Simulation summary

Mo(110) (clean surface), surface Mo atom (bonded to 10 Mo, and to 2 Cl and P of the adsorbate; 0.3 Å above the adsorbate-free surface's top heavy atom) beside reacted PCl3 (split into P (on Mo) and 3 × Cl (on Mo)), coverage 0.89 per nm² by r2SCAN+rVV10 (remark: other products may be lower) => minimum Mo–Mo bond length 2.67 angstrom, longest Mo–Mo bond length 3.32 angstrom, shortest surface–adsorbate Mo–Cl distance 2.61 angstrom, Mo-Cl bond length to adsorbate (max) 2.62 angstrom, Mo–P bond length to the adsorbate 2.68 angstrom